According to PBE0@PBE, rhombohedral ordered Cd0.5Zn0.5Se0.5Te0.5 in R3m has a theoretical widest gap near the Fermi level of 2.254 eV and a theoretical gap between filled and empty levels of 2.254 eV.
As measured, undoped CoTiO3 (R-3) has a band gap of 2.25 eV. According to r2SCAN meta-GGA, the point defect Hf_{Ti} in rhombohedral cobalt titanate in R-3 (1 in 8) (remark: doubtful) has a theoretical widest gap near the Fermi level of 1.050 eV.